| Crystal | Symmetry | Case | Theory | Remark | Result |
|---|---|---|---|---|---|
| ordered Mg0.25Zn0.75O | P3m1 | (0001) in-plane biaxial strain of +1% | PET-OMAD-S (machine-learned potential) | - | cell volume per atom 11.9 Å3/atom |
| InAlAsN | Pmm2 | +1.5% biaxial strain in the (001) plane, other dimensions held | PBE+D3 | doubtful: the k-mesh, or the interpolation on it, may be too coarse | DOS near EF (about ±0.2 eV) 0.278 states/eV per atom |